Calculations on vacancy-mediated bismuth diffusion in cubic titanium monocarbide (Fm3̄m) (on the Ti sublattice, in a pair with one Ti vacancy) with r²SCAN yield a bismuth Bader net charge in the minimum-energy state of 0.63 e, a μ(Bi) in the lowest-energy state of 0 μB, a defect-induced volume change upon relaxation, lowest-energy state of 8.0 Å³, a minimum Bi-C distance in the ground state of 2.35 angstrom and a minimum Bi-Ti distance in the ground state of 3.01 angstrom. With LDA, we obtain for perovskite SrZrO₃ with 1 Sr replaced by Mg in a supercell of 8 formula units (stress-free, space group Pm, pseudocubic axes a ≤ b ≤ c, single domain at 0 K and fixed strain) (remark: the same calculation in r2SCAN+rVV10 missed its lab check) a lowest principal value of the static dielectric constant κ of 26.6, a median eigenvalue of the static permittivity tensor ε_s of 30.2 and a static relative permittivity ε_r (maximum principal value) of 31.6. Calculations on O2 adsorbed on Pt(111), with a quarter layer of O in fcc hollows (2×2) (coverage 0.94 per nm², intact) with vdW-DF2 yield a shortest bond length between an O atom of the adsorbate and an Pt atom of the surface of 2.16 angstrom. With r2SCAN+rVV10 on rescaled rev-vdW-DF2 geometries, we obtain for H substituted for one Si atom in the top plane of the Si-terminated MnP-type RhSi(011) surface (axis setting b < a < c, H sits beside the vacancy centre, formation of the vacancy included) (remark: the same calculation in rev-vdW-DF2 missed its lab check on pure metals) an energy to substitute H for Si, with H from ½ H₂(g) and Si returned to Si(s) of 1.61 eV and an impurity segregation energy, E(this site) − E(same site type 4.2 Å deep) of -1.01 eV. With r²SCAN, we obtain for the 12 O atoms (those within 4 Å of the defect) at an O vacancy (charge 0; the missing O was bonded to 3 Ga; nearest metals Ga at 1.5 Å, Ga at 1.7 Å, Ga at 1.9 Å, Ga at 3.6 Å and Ga at 3.6 Å) in amorphous In-Ga oxide (In:Ga = 1:5) (remark: not checked against measurements; a learned potential made the glass) an average initial-state O 1s BE shift vs. the same atoms in the defect-free cell of 0.00 eV. Calculations on the P6₃mc phase of GaN with 1.39% of its nitrogen atoms replaced by chlorine (6.1×10²⁰ cm⁻³) (periodically repeated neutral dopants, lattice constants fixed at the undoped r2SCAN values, no SOC) with r²SCAN (remark: the same calculation in HSE06 missed its lab check) yield a Fermi energy referenced to the VBM of 3.633 eV, an absorption-edge blueshift of 1.496 eV, an electron optical effective mass of 0.466 m_0 and an unscreened free-carrier plasma energy of 1.90 eV. Calculations on a Zn atom (neighbours O at 1.86, 1.86 and 1.87 Å; nearest metal Zn at 2.93 Å; 2.38 Å from the defect) at an O vacancy (charge +2; the missing O was bonded to 1 Ga and 2 Zn; nearest metals Zn at 2.4 Å, Zn at 2.5 Å, Ga at 3.0 Å, Zn at 3.1 Å and Ga at 3.3 Å) in a-In–Ga–Zn–O with cation ratio In:Ga:Zn = 1:1:2 with r2SCAN ΔSCF (remark: not checked against measurements; a learned potential made the glass; without the cell's charged background, about 0.2 eV higher per unit of positive charge) yield a Zn 2p XPS binding energy shift vs. the mean over Zn atoms in the defect-free film of 0.59 eV. Calculations on SiH₃-SiH₃ as a silicon cluster model, Si-Si bond oxidized by HO₂⁻(aq) (4 extra explicit H2O, [etchant] = 1 M, multistep oxidation pathway) with DLPNO-CCSD(T)/CBS//B3LYP-D4 plus ωB97M-V/SMD solvation (remark: this method missed its lab check) yield a Gibbs free energy barrier at 25 °C (largest rise from the reactants or any preceding minimum) of 49.0 kJ/mol and a log₁₀(k_TST/s⁻¹) per bond (25 °C, [etchant] = 1 M) of 4.2. Calculations on an O atom (bonded to 2 Si at 1.65 to 1.66 Å with an angle of 147°; 2.5 Å from the defect's centre; 1.2 Å into the amorphous SiO2 from the interface) at a Si dangling bond (backed by two Si and one Ge, a model of the Pb1 centre) with added OH (charge 0; 0.2 Å into the amorphous SiO2 from the interface) in a stack of SiO₂/strained-Si₀.₇₅Ge₀.₂₅(001) (in-plane lattice constant of Si) with PBEsol ΔSCF on HSE06 geometries (remark: atoms' shifts narrowly missed their lab check; one small model of the interface; the alloy is an ordered stand-in) yield an O 1s core-level shift relative to the same atom in the defect-free structure of 0.38 eV, an initial-state contribution to the O 1s core-level shift relative to the same atom without the defect of 0.42 eV and a final-state term of ΔE_B(O 1s) relative to the same atom in the defect-free model of -0.04 eV. With r²SCAN, we obtain for a sulfur-for-oxygen substitution neighboring an oxygen monovacancy in monoclinic hafnium dioxide (P2₁/c) (O sites with 3 Hf ligands, mean bond length 2.08 Å, and 3 Hf ligands, mean bond length 2.08 Å, net spin moment 1 μB when the charge is -1 and 0 μB when it is -2) (remark: it has rearranged away from the named sites; one charge is never the lowest (negative U); the host also self-traps holes; such values missed their lab check) a FWHM at 0 K of the luminescence from hole capture by a centre of charge -2 of 0.43 eV. Calculations on the aqueous-phase reaction of H2O with Si(SiH₃)F₂-SiH₃ (Si cluster model) that breaks the Si-Si bond (model with 6 extra explicit waters, reacting associatively in pure water) with LC-ωPBE-D3(BJ)/SMD//B3LYP-D4 (remark: this method missed its lab check; in ωB97M-V/SMD it lies below a neighboring minimum, so is no barrier from that side) yield a free energy of the third transition state (2 hydrogen transfers) relative to the isolated reactants at 25 °C of 74.0 kJ/mol. Calculations on the intermediate in the aqueous cleavage of the Si-C bond of Si(OH)₃-CH₃ (a cluster model of a low-k organosilicate) by HF₂⁻ (4 further explicit waters, etchant at 1 mol/L, associative path; at this point: adduct) with B3LYP-D4/C-PCM yield a Si–C distance to the leaving group of 1.875 angstrom, a d(Si–F) of the new bond of 1.773 angstrom and an entering group–reaction centre–leaving group bond angle of 92 deg.